{"formula": "BaAlBO3F2", "sg": "P-62c", "case": "-0.75% uniaxial strain along [0001]", "xc": "PBEsol", "remark": "doubtful", "hole effective mass (harmonic mean over directions) [m_0]": 4.653}
{"formula": "B4N3P", "sg": "Cm, no. 8", "case": "(001) plane strained biaxially by -1.5%", "xc": "PBE", "hole effective mass (harmonic mean over directions) [m_0]": 0.342, "strain energy per atom [meV per atom]": 6.943, "mean in-plane stress (negative in compression) [GPa]": -10.27}
{"formula": "anatase TiO2", "sg": "I41/amd", "case": "+2.4% biaxial strain in the (001) plane, other dimensions held", "xc": "PBEsol", "hole effective mass (harmonic mean over directions) [m_0]": 1.416, "strain energy per atom [meV per atom]": 18.24, "mean in-plane stress (negative in compression) [GPa]": 10.65, "experiment": "unstrained TiO2 (anatase, I41/amd): hole mass 0.8 m_e (298 K)"}
{"formula": "delafossite AgN2Ta", "case": "(11-20) plane strained biaxially by +1%", "xc": "r2SCAN", "hole effective mass (harmonic mean over directions) [m_0]": 0.351, "strain energy per atom [meV per atom]": 3.424, "mean in-plane stress (negative in compression) [GPa]": 4.248}